DFT results

We ran LC-ωPBE-D3(BJ)/SMD//B3LYP-D4 on the aqueous Si(OSiH₃)(OH)₂-OSiH₃ + HF reaction (Si–O cleavage, SiO₂ cluster model) (2 further explicit waters, etchant at 1 mol/L, associative path) (remark: this method missed its lab check) and found that its Gibbs energy of the reactant complex relative to the separated reactants (25 °C) is 24.4 kJ/mol, its Gibbs energy of the first transition state relative to the separated reactants (Si-F forms and 2 H transfers, 25 °C) is 70.3 kJ/mol, its Gibbs energy of the first intermediate relative to the separated reactants (adduct, 25 °C) is 52.5 kJ/mol, its Gibbs energy of the second intermediate relative to the separated reactants (adduct, 25 °C) is 46.7 kJ/mol, its Gibbs energy of the third transition state relative to the separated reactants (Si-O breaks, 25 °C) is 51.6 kJ/mol and its Gibbs energy of the product complex relative to the separated reactants (25 °C) is 19.5 kJ/mol.

When the aqueous reaction HF + In(OH)2(PH2)(H2O) → PH3 + InF(OH)2(H2O) (undissociated molecules at 1 mol/L in pure water, no explicit solvent) is calculated with ωB97M-V/C-PCM//B3LYP-D4 (remark: checked against only a few measurements), the Gibbs energy of reaction at 25 °C is -15.3 kJ/mol.